H-covered Ge(001)-2×1, reaction BH3(g) + H* → BH2* + H2(g) (exchange with a surface group; the two bonds swap partners) at a surface Sn atom next to Ge, 2.56 nm² cell | r2SCAN+rVV10 | interatomic distance of the newly created B-Sn bond in the reaction product 2.22 Å